Simulation summary

CrRh2 in Cmcm, (010) surface, 20.5 Å film; SevenNet-0 (machine-learned potential); surface energy γ 2.24 J/m^2
Cd5ZnSe6 in P3m1, neutral Se vacancy (site 5 of 6), 36-atom cell; DSH; computed largest energy gap near the Fermi level 1.892 eV; computed ε(lowest unoccupied) − ε(highest occupied) 1.892 eV
TiFe2Si in Fm-3m; vdW-DF2; volume per atom 12.1 Å3/atom
Pd2NiTe2 in Ibam, (010) surface, 5.6 Å film; r2SCAN+rVV10; surface energy γ 0.47 J/m^2
Mg2Si in #189; r2SCAN+rVV10 (remark: doubtful: it includes the strain energy of another functional's geometry); E_f -0.11 eV/atom; vs lab value: Mg2Si (cubic, Fm-3m): formation enthalpy = -63.59 kJ/mol
SrHfV2O8 in P-3m1, neutral V interstitial, 36-atom cell; DFT-r2SCAN; total magnetic moment per cell 5 μ_B
NiSnO3 in R3c, Fe substituting for Ni, 1 in 8; PBEsol+SOC (remark: doubtful: the moment doesn't fit the electron count, so bands are partly filled on this k-mesh); total magnetic moment per cell 2.209 μ_B; largest local spin magnetic moment μ_spin 3.567 μ_B; largest single-atom μ_orb (magnitude) 0.263 μ_B
Y3O4Cl in Cmcm, S substituting for O (site 1 of 3), 1 in 16; DFT-HSE06; cell length a 4.022 Å; b 11.80 Å; cell length c 11.69 Å; average bond length at the dopant site (3 nearest neighbors) 2.645 Å; ΔV/V (per-atom volumes) 2.400 %
SrB2F8 in C2/m, Zn substituting for B, 1 in 8; DFT (LDA); total magnetic moment per cell 1 μ_B; largest local spin magnetic moment μ_spin 0.187 μ_B
Ba4Au3Zn in #25, neutral Au antisite on the Zn site, 32-atom cell; vdW-DF3-opt2; N(E) within ~0.4 eV of EF 0.744 states/eV per atom
Cu2HfS3(010) surface in #11, 7.3 Å film; DFT-HSE06; IP 5.88 eV
VPd2(100) surface in #71, 12.1 Å film; DFT-HSE06; computed band-gap energy 0.00 eV
Cd2OTe in I-42d, (110) surface, 8.2 Å film; TM; electron affinity χ 4.50 eV
Hf5Ru6Sn in #71, Sc on the Hf site (site 2 of 3), 20% Sc; OFR2; N(E) within ~0.4 eV of EF 0.305 states/eV per atom
Mg14CrGa in #187, neutral H interstitial, 32-atom cell; DFT-HSE06; N(E) within ~0.4 eV of EF 0.302 states/eV per atom; spin polarisation of the electronic states near the Fermi level -7.64 %; total magnetic moment per cell 8.58 μ_B; largest local spin magnetic moment μ_spin 4.337 μ_B
TiAlV2C4(010) surface in #12, 5.9 Å film; HSEsol; computed band-gap energy 0.00 eV
MgIrGe in #189, Al on the Ge site (next to 3 Ir and 6 Mg), 1 in 9; DFT-HSE06; N(E) within ~0.4 eV of EF 0.241 states/eV per atom
Si5C in P-4m2, neutral Si vacancy (site 2 of 6), 48-atom cell; DFT-r2SCAN; mean outward relaxation of the nearest neighbours around the defect -0.331 Å; largest atomic shift in the host crystal 0.371 Å
Y10In3Sn3 in #189, Bi on the Sn site, 1 in 6; DFT-r2SCAN; N(E) within ~0.4 eV of EF 0.697 states/eV per atom
Y2ZnGa3 in #156; DFT (LDA); N(E) within ~0.4 eV of EF 0.488 states/eV per atom
Pb2Sn4SSe5 in #1, Cl on the Se site (site 3 of 5), 1 in 10; DFT-PBEsol; ΔE_sub -0.13 eV
Ti2Cu3Al3 in #47, neutral vacancy on the Al sublattice (site 2 of 3), 32-atom cell; DFT-HSE06; N(E) within ~0.4 eV of EF 0.536 states/eV per atom
Cd5S2Se2Te in #1, neutral Cu interstitial, 30-atom cell, from the pure elements; r2SCAN+SOC (remark: doubtful: it includes the strain energy of another functional's geometry); formation energy E_f 1.97 eV
Sr8BiSb3O2 in #38; MACE-MPA-0 (machine-learned potential); E_f -1.59 eV/atom
Ru2O5 in #12; DFT-r2SCAN; minimum interatomic distance 1.831 Å
RbICl(100) surface in #2, 4.6 Å film; DFT-HSE06; IP 6.16 eV
VWRhPt in Pmmm, Cu substituting for Pt, 1 in 8; DFT-HSE06; N(E) within ~0.4 eV of EF 0.435 states/eV per atom
M'-GdTaO4, Sn on the Ta site, 1 in 4; DFT-PBEsol; total magnetic moment per cell 27 μ_B; largest local spin magnetic moment μ_spin 6.857 μ_B
AsP in P3m1, sheet, 2 layers; rVV10 (remark: doubtful); IP 5.80 eV
GaGe2Bi(110) surface in #122, 6.4 Å film; r2SCAN+SOC (remark: doubtful); N(E) within ~0.2 eV of EF 0.393 states/eV per atom
Nb2W5 in #166; DFT-PBEsol; N(E) within ~0.2 eV of EF 0.412 states/eV per atom
Y8SiSe3S4 in #166, Te on the Se site, 1 in 6; DFT-HSE06; N(E) within ~0.4 eV of EF 0.308 states/eV per atom